DFT results

* Si₂GeSn in I2₁2₁2₁, No. 24, neutral germanium on the silicon site (Ge_Si) (next to 2 Ge and 2 Si), 32-atom cell, from the pure elements: MS2 (remark: doubtful: it includes the strain energy of another functional's geometry) defect formation enthalpy ΔHf -0.1 eV
* Y₄InS₃ in I4/mmm, No. 139: PET-MAD-S 1.6 (machine-learned potential) elastic tensor component C44 8.72 GPa, maximum zone-centre phonon frequency ω_max of the modelled cell 266.9 cm-1, Poisson's ratio νH in the Hill approximation 0.334, vL (polycrystal) 4.474 km/s, aggregate shear-wave velocity VS 2.235 km/s, elastic-constant Debye temperature TD 259.8 K
* Ti₂Co(001) surface in I4/mmm, No. 139, 9.5 Å film: r2SCAN DOS near EF (about ±0.2 eV) 1.248 states/eV per atom, spin polarisation near the Fermi level 62.43 %, largest on-site spin moment 1.074 Bohr magnetons
* Ta₃Nb₄N₇ in I4/mmm, No. 139, boron-for-nitrogen substitution (B_N) (site 4 of 4), 7.14% B: r2SCAN DOS near EF (about ±0.4 eV) 0.385 states/eV per atom
* Ca₂LaBiO₆ in R-3, No. 148: r2SCAN cell volume per atom 15 A^3/atom
* Mg₃Rh₂NiIn₃(10-10) surface in P-62m, No. 189, 19.6 Å film: r2SCAN computed bandgap energy 0.0 eV
* LaFe5Al7 in C2, Pb substituting for Al (next to 7 Al, 6 Fe and 1 La), 1 in 14: HSE06 DOS near EF (about ±0.4 eV) 0.288 states/eV per atom, spin polarisation near the Fermi level -23.53 %, net μ_spin per cell 25.03 Bohr magnetons, largest on-site spin moment 2.936 Bohr magnetons
* nickel in Fm-3m, No. 225, neutral interstitial nickel (Niᵢ), 27-atom cell, from the pure elements: MACE-MPA-0 (machine-learned potential) defect formation enthalpy ΔHf 5.3 eV